{"formula": "Mg2HgZnS4", "sg": "R3m", "xc": "PET-OMat-S (machine-learned potential)", "C44 [GPa]": 17.82, "Hill-averaged Poisson ratio": 0.337, "polycrystalline longitudinal sound velocity [km/s]": 4.591, "v_t (polycrystal) [km/s]": 2.278, "Debye temperature from elastic constants [K]": 266.6}
{"formula": "PbHg3Te4", "sg": "I-42m", "xc": "SevenNet-0 (machine-learned potential)", "C44 [GPa]": 9.72, "Hill-averaged Poisson ratio": 0.399, "polycrystalline longitudinal sound velocity [km/s]": 2.402, "v_t (polycrystal) [km/s]": 0.983, "Debye temperature from elastic constants [K]": 97.16}
{"formula": "Fe2RhCo2NiGa2", "sg": "P-4m2", "xc": "SevenNet-l3i5 (machine-learned potential)", "C44 [GPa]": 74.99, "Hill-averaged Poisson ratio": 0.420, "polycrystalline longitudinal sound velocity [km/s]": 5.133, "v_t (polycrystal) [km/s]": 1.903, "Debye temperature from elastic constants [K]": 277.5}
{"formula": "CuAlSeS", "sg": "P-4", "xc": "PET-MAD-S 1.6 (machine-learned potential)", "C44 [GPa]": 43.63, "Hill-averaged Poisson ratio": 0.315, "polycrystalline longitudinal sound velocity [km/s]": 5.245, "v_t (polycrystal) [km/s]": 2.728, "Debye temperature from elastic constants [K]": 335.2}